Simulation summary

Pnma Ca3AsN(001) on Fd-3m Si(110), fit 2 was studied in r²SCAN+rVV10, where its work per unit area to separate the interface into two free surfaces equals 1.70 J/m2, its shortest nearest-neighbour distance across the interface equals 1.69 Å and its dipole potential step across the interface equals -3.19 eV. Within r²SCAN+rVV10, CuZn (110)/MoN (0001) is found to have a reversible work per unit area to separate the interface into two free surfaces of 2.37 J/m2, a work of adhesion (capped at twice the metal surface energy) of 2.37 J/m2, a contact angle θ of 62.2 degrees and a metal–substrate distance of 1.41 Å.